Computed values

Ti2S3 (R-3); TM; near-Fermi-level density of states (DOS, window half-width ≈ 0.4 eV): 0.636 states/eV per atom
GeSi8C (Imm2), phosphorus substitutional on silicon (site 5 of 8), site fraction 1/40; DFT (r2SCAN); near-Fermi-level density of states (DOS, window half-width ≈ 0.4 eV): 0.126 states/eV per atom
Sr2Pt4CuAl3 (P-4m2), neutral Al vacancy (4-fold site), 30-atom cell; DFT-PBEsol; near-Fermi-level density of states (DOS, window half-width ≈ 0.4 eV): 0.415 states/eV per atom
HfTi3Si4 (Pmc21), neutral hafnium vacancy, 32 atoms per supercell; DFT-PBEsol; near-Fermi-level density of states (DOS, window half-width ≈ 0.4 eV): 0.486 states/eV per atom
Zr3Nb2MoN6 (P3m1), titanium substitutional on niobium (site 2 of 2), site fraction 1/8; hybrid DFT (HSE06); near-Fermi-level density of states (DOS, window half-width ≈ 0.4 eV): 0.317 states/eV per atom
Cu6MoO8 (Pm-3); r²SCAN+D3(BJ)-ATM; near-Fermi-level density of states (DOS, window half-width ≈ 0.4 eV): 0.394 states/eV per atom; electron spin polarization in an energy window around EF: 7.65 %; maximum local spin moment: 1.404 Bohr magnetons
Ni5Sn7 (I4mm), indium substitutional on tin (site 3 of 3), site fraction 1/21; DFT (r2SCAN); near-Fermi-level density of states (DOS, window half-width ≈ 0.4 eV): 0.394 states/eV per atom
Y3Rh3In2 (P63/mcm), tin substitutional on indium, site fraction 1/8; DFT-PBEsol; near-Fermi-level density of states (DOS, window half-width ≈ 0.4 eV): 0.656 states/eV per atom
Sc6PdSi2 (P31m), Bi substituting for Si, 1 in 6; DFT (r2SCAN) (remark: doubtful: the cells may differ in a second way, such as a distortion that only some of them made, so their differences needn't come from the stated change); near-Fermi-level density of states (DOS, window half-width ≈ 0.4 eV): 1.089 states/eV per atom
VMo2NbSe8 (P-6m2), phosphorus substitutional on selenium (site 4 of 4), site fraction 1/24; r²SCAN+D3(BJ) (remark: doubtful); near-Fermi-level density of states (DOS, window half-width ≈ 0.4 eV): 0.247 states/eV per atom; electron spin polarization in an energy window around EF: 7.91 %; net spin magnetization integrated over the cell: 5.132 Bohr magnetons
Mo2Ru5Co (P4/mmm); DFT-PBEsol; near-Fermi-level density of states (DOS, window half-width ≈ 0.4 eV): 0.951 states/eV per atom
Z-phase NbCrN, tungsten substitutional on chromium, site fraction 1/8; vdW-DF2; near-Fermi-level density of states (DOS, window half-width ≈ 0.4 eV): 0.393 states/eV per atom
CaZn2Sb2 (Amm2), Sn substituting for Sb (8-fold site), 1 in 12; DFT (r2SCAN); near-Fermi-level density of states (DOS, window half-width ≈ 0.4 eV): 0.196 states/eV per atom
SrLa2Ag2Al7 (C2/m), Pb substituting for Ag, 1 in 6; SG4; near-Fermi-level density of states (DOS, window half-width ≈ 0.4 eV): 0.395 states/eV per atom
ZrRhAs (P31m), neutral arsenic vacancy (next to 3 Rh and 6 Zr), 27 atoms per supercell; hybrid DFT (HSE06) (remark: doubtful: the average over energy may be far from the value at the Fermi level itself, and can even change the other way); near-Fermi-level density of states (DOS, window half-width ≈ 0.4 eV): 0.425 states/eV per atom
BaSb3 (C2/m), germanium substitutional on antimony (3-fold site), site fraction 1/24; DFT (r2SCAN); near-Fermi-level density of states (DOS, window half-width ≈ 0.4 eV): 0.150 states/eV per atom